{"compound": "PdIn2", "space_group": "Im-3m", "method": "r2SCAN", "net magnetic moment μ [μ_B/atom]": 0.00}
{"compound": "Sc-Ni-Cu compound ScNi₃Cu₂", "space_group": "Cmmm, no. 65", "system": "(130) slab, ISPIN = 1", "method": "r2SCAN", "E_surf [J m⁻²]": 1.93}
{"compound": "MgPdTeO₆", "space_group": "P321, no. 150", "method": "r2SCAN", "calculated lowest direct bandgap [eV]": 0.89}
{"compound": "BaSrGeO₄", "space_group": "P2₁2₁2₁, no. 19", "method": "r2SCAN", "atomic volume [Å3/atom]": 15.7}
{"compound": "CsVF6", "space_group": "R-3", "method": "r2SCAN", "volumetric mass density [g/cm3]": 3.65, "E_compound − E_competing phases [meV atom⁻¹]": -150, "cohesion energy [eV per atom]": 4.42}
{"compound": "Cs₂HfI₄Br₂", "space_group": "Imm2, no. 44", "method": "r2SCAN+rVV10", "bulk modulus K [GPa]": 14}
{"compound": "Ti-Ga-Sn compound Ti₃Ga₂Sn", "space_group": "Immm, no. 71", "method": "r2SCAN", "bulk modulus K [GPa]": 119}
{"compound": "Ba₄Sm₂Cu₅TaO₁₄", "space_group": "P4/mbm, no. 127", "method": "r2SCAN", "remark": "4f moments left out", "largest atom-resolved magnetic moment [μ_B]": 0.50, "saturation magnetisation μ_0M_s [T]": 0.00, "magnitude of the spin polarization at the Fermi level [%]": 0.00, "energy gain of the FM state over the most stable alternative spin configuration [meV per magnetic atom]": -64}
{"compound": "BaTa₂O₃(PO₄)₂", "space_group": "R3̄m, no. 166", "method": "r2SCAN", "shear modulus μ [GPa]": 55, "Young's modulus [GPa]": 137}
{"compound": "thallium niobium sulfide (Tl₃NbS₄)", "space_group": "I4̄3m, no. 217", "system": "(100) slab", "method": "r2SCAN+rVV10", "E_surf [J m⁻²]": 0.31}
{"compound": "CdSe₂O₅", "space_group": "C2/c, no. 15", "method": "r2SCAN+rVV10", "volumetric mass density [g/cm3]": 4.96, "E_compound − E_competing phases [meV atom⁻¹]": -2, "cohesion energy [eV per atom]": 3.64}
{"compound": "zirconium tantalum silicide (Zr₂TaSi₂)", "space_group": "Immm, no. 71", "method": "r2SCAN", "E_form [eV per atom]": -0.74}
{"compound": "yttrium aluminum carbide (YAl₃C₃)", "space_group": "R3m, no. 160", "method": "HSE06", "calculated band gap [eV]": 0.98}
{"compound": "NaCu2VO4", "space_group": "C2/c", "method": "r2SCAN", "bulk modulus K [GPa]": 34}
{"compound": "Ac₃Co₂Ni₄B₆C₃", "space_group": "I4/mmm, no. 139", "method": "PBEsol", "net magnetic moment μ [μ_B/atom]": 0.00}
{"compound": "yttrium indium telluride (Y₄InTe₃)", "space_group": "Pm3̄m, no. 221", "method": "r2SCAN", "shear modulus μ [GPa]": 32, "Young's modulus [GPa]": 82}